DFT results

crystal	system	functional	calculated E_gap (thin slab, incl. surface states, before reaction) [eV]	calculated Eg of the thin slab with adsorbed products, surface states included [eV]
α-cristobalite SiO2(101) with 4.9 F per nm²	etch step (*O)3SiF + FNO(g) → (*O)2SiF2 + *ONO (FNO breaking the Si-O back bond), 1.63 nm² cell	r²SCAN+rVV10	7.07	3.40